Calculated properties

r2SCAN+rVV10 run on AgZnGaSe₃ (1 1 0) (I-42d) finished: surface energy σ = 0.5 J m-2
r2SCAN run on ZrSn₄O₁₀ (1 0 0) (P-1) finished: surface energy σ = 1.4 J m-2
r2SCAN+rVV10 run on Ag2CdSnSe4 (Pm), (101) surface finished: surface energy σ = 0.4 J m-2
r2SCAN+rVV10 run on Ti5Te4 (I4/m), (110) surface finished: surface energy σ = 0.5 J m-2
r2SCAN+rVV10 run on As₄Se₄ (0 4 1) (P2₁/c) finished: surface energy σ = 0.2 J m-2
r2SCAN run on Cu₃(AsO₄)₂ (0 0 1) (P-1) finished: surface energy σ = 0.6 J m-2
r2SCAN run on Pd₈Ge₂As (2 0 1) (C2/m) finished: surface energy σ = 1.2 J m-2
r2SCAN run on SrRh₄As₁₂ (1 1 0) (Im-3) finished: surface energy σ = 0.9 J m-2
r2SCAN run on CuGeAsS (0 1 1) (I2₁2₁2₁) finished: surface energy σ = 0.6 J m-2
r2SCAN run on Cs₁₂Hg₁₁GeSb₁₂Se₃₆ (1 1 -1) (Cm) finished: surface energy σ = 0.1 J m-2
r2SCAN+rVV10 run on Ba₄Hf₃TiO₁₂ (1 0 0) (Im-3m) finished: surface energy σ = 1.4 J m-2
r2SCAN run on YNiZn (1 1 2) (Pnma), treated as non-magnetic finished: surface energy σ = 1.4 J m-2